With DFT-r2SCAN, we obtain for Cu4Pt5 (No. 139) a shear modulus of 71 GPa and a Young's modulus of 191 GPa. Calculations on Sc5Se2 (No. 15) with DFT-r2SCAN yield an energy of formation of -0.97 eV/atom. Calculations on the MgO3Pb(0001) surface (No. 148) with DFT-r2SCAN yield an ionization energy of 6.38 eV. Calculations on Ag2Au3 (No. 83) with r2SCAN, Reuss's bound at 300 K yield a Reuss bulk modulus at 300 K by r2SCAN of 120.3 GPa. Calculations on NPtV2 (No. 194) with DFT-r2SCAN yield a shear modulus of 116 GPa and a Young's modulus of 299 GPa. With PBEsol+DMFT at 600 K with a fixed double counting, paramagnetic, we obtain for Rh3Sn5Th2 (No. 36) a paramagnet's gap by DMFT of 0.0 eV, a mass enhancement by DMFT of 1.04, an electronic heat capacity coefficient γ by DMFT, per formula unit of 8.0 mJ/(mol K²), an instantaneous local moment by DMFT of 1.192 μB and a lasting local moment by DMFT of 0.03 μB. With r2SCAN+rVV10, we obtain for a (0001)-oriented surface of gurimite (barium orthovanadate) a surface energy of 0.71 J/m2. Calculations on the Mg3MnTe4(1 1 4) surface (No. 115) with DFT-r2SCAN yield an ionization energy of 5.81 eV. With the RPA on a reaction (on r2SCAN's orbitals), we obtain for Ir2TaZn (No. 139) an energy given off on taking up N2 by the RPA of 2.98 eV per molecule. Calculations on Fe2O5Sr3 (No. 71) with DFT-HSE06 yield a volume of 14.5 Å³/atom. Calculations on Al5Nd3Ni2 (No. 127) with r2SCAN+rVV10 (remark: 4f levels left out) yield a calculated band gap of 0.00 eV. Calculations on TeO3 (R-3c) with diffusion Monte Carlo on cohesion (with LDA's fixed nodes) yield a cohesive energy by diffusion Monte Carlo of 3.27 eV per atom. Experiment gives Mg3N2 (Ia-3) a band gap of 2.8 eV (anti-bixbyite). Calculations on Mg3N2 (Ia-3) with G0W0@r2SCAN yield a least direct gap by G0W0 from r2SCAN of 3.29 eV and an excess of the least direct gap over the band gap by G0W0 from r2SCAN of 0.00 eV. Calculations on Al2Si2Y (No. 164) with derived from the RPA on the volume (on r2SCAN's orbitals) yield a density by the RPA of 3.30 g/cm³. With r2SCAN+DMFT at 600 K with a fixed double counting, paramagnetic, we obtain for FeGa2Mn (No. 123) a paramagnet's gap by DMFT of 0.0 eV, a largest instantaneous local moment along one axis by DMFT of 3.13 μB and a lasting local moment by DMFT of 2.78 μB. Calculations on O6Sn2Ti (No. 136) with the RPA on the bulk modulus (on r2SCAN's orbitals) yield a bulk modulus by the RPA of 218 GPa.